Sn₄CuNiCa₂ [Amm2], (110)-oriented surface, film 7.8 angstroms in thickness; BEEF-vdW; density of states within about 0.2 eV of the Fermi level: 0.644 states/eV per atom
Al₃Au₂Y₃ [P6̄2m], Pt-for-Au substitution (Pt(Au)), x_Pt = 16.7%; r²SCAN; lattice constant a: 7.246 Å; lattice constant c: 3.920 Å; mean distance from the doped site to its 9 nearest neighbours: 2.885 Å; change in volume per atom: -0.659 %
Sn₇Pd₅ [I4mm], neutral missing Pd atom (v(Pd)) (5-fold site), supercell size: 36 atoms; r²SCAN; density of states within about 0.4 eV of the Fermi level: 0.353 states/eV per atom
TiSc₂B₆ [P6/mmm]; r²SCAN; volume: 9.5 Å³ per atom
SbAs₃Te₆ [P2₁/m], Si-for-As substitution (Si(As)) (site 1 of 3), site fraction 1/12; vdW-DF2 (remark: doubtful: it includes the strain energy of another functional's geometry); substitution energy: 0.54 eV
Al₃GaP₄ [Amm2], neutral missing Al atom (v(Al)) (site 2 of 2), supercell size: 32 atoms; EV93 (remark: doubtful: the moment doesn't fit the electron count, so bands are partly filled on this k-mesh); calculated widest gap near the Fermi level: 1.434 eV; calculated gap between filled and empty levels: 0.000 eV
WMo3Se6Te2 [P-6m2], P substituting for Te, 1 in 6; r2SCAN+D3(BJ); substitution energy: 0.18 eV
PuGe3 [Pm-3m]; PBEsol+SOC (remark: not the ground state); density of states within about 0.2 eV of the Fermi level: 1.331 states/eV per atom; largest spin moment on one atom: 4.062 μB; largest orbital moment on one atom, in size: 1.937 μB
In₃MgBa [I4mm], neutral missing In atom (v(In)) (5-fold site), 25-atom cell, μi = μi(pure element); PET-OMat-S (machine-learned potential); formation energy: 1.02 eV
TaVPt2 [C2/m]; rVV10; density of states within about 0.4 eV of the Fermi level: 0.858 states/eV per atom
AlZr₃C₂ MAX phase [P6₃/mmc], O-for-C substitution (O(C)), x_O = 25%; GGA-PBEsol; density of states within about 0.4 eV of the Fermi level: 0.385 states/eV per atom
SnHgSr [Cmc2₁], Na-for-Sr substitution (Na(Sr)), site fraction 1/8; r2SCAN+SOC; density of states within about 0.4 eV of the Fermi level: 0.172 states/eV per atom
ZrTi2Sn2S10 [C2/m]; MACE-MPA-0+D3(BJ) (machine-learned potential); formation energy: -1.06 eV per atom
Cu₂Pd₃Mg, slab cut parallel to the (101̄0) plane, roughly 7 Å in thickness, a {211} face of the cubic parent, outermost copper substituted with nickel; HSE; density of states within about 0.2 eV of the Fermi level: 0.208 states/eV per atom; largest spin moment on one atom: 1.019 μB
ErPtSb [F-43m]; PBEsol+SOC; magnetic moment: 0.87 μB per atom
ZnAg₄La [F4̄3m], Zr-for-La substitution (Zr(La)), site fraction 1/4; HSE; substitution energy: 1.89 eV
TbNaCs₂Cl₆ [Fm3̄m]; SOGGA; largest spin moment on one atom: 5.784 μB
AlPt₂Ti [P4/mmm], neutral missing Ti atom (v(Ti)), 32-atom cell, μi = μi(pure element); r²SCAN; formation energy: 2.00 eV
Zn₇Pd [Fm3̄m], Al-for-Zn substitution (Al(Zn)) (next to 12 Zn), site fraction 1/28; GGA-PBEsol (remark: doubtful); substitution energy: 0.22 eV
SnSc₆MgN₈ [P4̄2m]; r²SCAN; calculated widest gap near the Fermi level: 2.250 eV; calculated gap between filled and empty levels: 2.250 eV
VZr₂S₄Te₂ [Cm], neutral H interstitial (Hᵢ), supercell size: 27 atoms; rVV10; density of states within about 0.4 eV of the Fermi level: 0.383 states/eV per atom; spin polarisation near the Fermi level: 55.59 %; net spin moment of the cell: 4.632 μB; largest spin moment on one atom: 1.442 μB
Ga₃NPAs [Imm2], (010)-oriented surface, film 5.5 angstroms in thickness; HSEsol (remark: doubtful: it includes the strain energy of another functional's geometry); surface energy: 0.92 J/m²
RuNi₃W [Cm]; r²SCAN; density of states within about 0.4 eV of the Fermi level: 1.178 states/eV per atom; energy of mixing from WNi4 and WRu4 in the I4/m structure: 53.55 meV/atom
NiY₂N₂ [I4/mmm]; GGA-PBEsol (remark: without LO-TO splitting); highest zone-center phonon: 630 cm⁻¹